Calculated properties

Task: estimate the GGA-PBEsol result for a neutral Co-on-Ir antisite defect (Co$_\text{Ir}$) in cubic W$_{6}$IrCo (space group Pm-3, no. 200) (pure-element reservoirs, 32-atom supercell).
Answer: formation energy 0.49 eV

Q: What does r²SCAN give for a neutral Mn-on-Te antisite defect (Mn$_\text{Te}$) (next to 2 Mn and 1 Ti) in a sheet of Ti$_{2}$MnTe$_{6}$ (pure-element reservoirs, 27-atom supercell) (remark: doubtful: it includes the strain energy of another functional's geometry)?
A: The formation energy is 2.21 eV.

Q: What does r²SCAN+SOC give for a neutral missing P atom (v$_\text{P}$) (5-fold site) in hexagonal Sc$_{2}$Ru$_{12}$P$_{7}$ (space group P-6, no. 174) (pure-element reservoirs, 42-atom supercell) (remark: doubtful: it includes the strain energy of another functional's geometry)?
A: The formation energy is 4.67 eV.

Q: What does rev-vdW-DF2 give for a neutral Te-on-S antisite defect (Te$_\text{S}$) (next to 1 Sn and 2 Te) in a sheet of SnTeS$_{4}$ (pure-element reservoirs, 36-atom supercell) (remark: doubtful: it includes the strain energy of another functional's geometry)?
A: The formation energy is 0.43 eV.

Q: What does r²SCAN+D3(BJ)-ATM give for a neutral S-on-Se antisite defect (S$_\text{Se}$) (site 2 of 2) in monoclinic ordered CdS$_{0.4}$Se$_{0.6}$ (space group C2, no. 5) (pure-element reservoirs, 40-atom supercell)?
A: The formation energy is -0.20 eV.

Q: What does MACE-MPA-0 (machine-learned potential) give for a neutral interstitial B atom (B$_\text{i}$) in trigonal Mg$_{3}$Y$_{3}$RhPd$_{2}$ (space group P31m, no. 157) (pure-element reservoirs, 27-atom supercell)?
A: The formation energy is 0.92 eV.

Q: What does r²SCAN+SOC give for a neutral Pd-on-Sc antisite (next to 8 Pd and 6 Sc) in Sc4IrPd3 (space group P4/mmm) (32-atom cell, from the pure elements) (remark: doubtful: it includes the strain energy of another functional's geometry)?
A: The formation energy is 0.66 eV.

Q: What does r²SCAN give for a neutral Al-on-Ti antisite defect (Al$_\text{Ti}$) (site 2 of 5) in trigonal Ti$_{5}$Cu$_{3}$Al$_{2}$ (space group P3m1, no. 156) (pure-element reservoirs, 40-atom supercell)?
A: The formation energy is -1.18 eV.

Q: What does r²SCAN+D3(BJ)-ATM give for a neutral Nb vacancy in TiNbV (space group P4/nmm) (24-atom cell, from the pure elements)?
A: The formation energy is 2.23 eV.

Q: What does GGA-PBEsol give for a neutral missing Ti atom (v$_\text{Ti}$) (next to 5 Ge, 2 Nb, 5 Si and 2 Ti) in monoclinic Ti$_{3}$NbGe$_{5}$Si$_{3}$ (space group P2, no. 3) (pure-element reservoirs, 36-atom supercell)?
A: The formation energy is 3.80 eV.

Task: estimate the LDA result for a neutral Hg-on-Te antisite defect (Hg$_\text{Te}$) (next to 1 Cd, 1 Hg and 2 Zn) in monoclinic ordered Cd$_{0.5}$Hg$_{0.25}$Zn$_{0.25}$Te (space group Pm, no. 6) (pure-element reservoirs, 32-atom supercell) (remark: doubtful: it includes the strain energy of another functional's geometry).
Answer: formation energy 2.27 eV

Q: What does GGA-PBEsol give for a neutral missing As atom (v$_\text{As}$) in rhombohedral Y$_{8}$SbAs$_{3}$Te$_{4}$ (space group R-3m, no. 166) (pure-element reservoirs, 32-atom supercell)?
A: The formation energy is 4.12 eV.

Task: estimate the PET-OMAD-S (machine-learned potential) result for a neutral Zn-on-Si antisite defect (Zn$_\text{Si}$) in tetragonal Nb$_{4}$ZnSi (space group P4/mcc, no. 124) (pure-element reservoirs, 24-atom supercell).
Answer: formation energy 1.91 eV

Q: What does GGA-PBEsol give for a neutral missing I atom (v$_\text{I}$) (site 1 of 2) in rhombohedral NaIn$_{2}$BiI$_{6}$ (space group R3, no. 146) (pure-element reservoirs, 30-atom supercell)?
A: The formation energy is 2.11 eV.

Q: What does HSE06 give for a neutral interstitial H atom (H$_\text{i}$) in orthorhombic Cd$_{3}$S$_{2}$Se (space group Immm, no. 71) (pure-element reservoirs, 30-atom supercell) (remark: doubtful: it includes the strain energy of another functional's geometry)?
A: The formation energy is 0.94 eV.

Q: What does revTPSS give for a neutral missing Ta atom (v$_\text{Ta}$) in monoclinic TaNbO$_{5}$ (space group Pm, no. 6) (pure-element reservoirs, 28-atom supercell) (remark: doubtful: it includes the strain energy of another functional's geometry)?
A: The formation energy is 16.61 eV.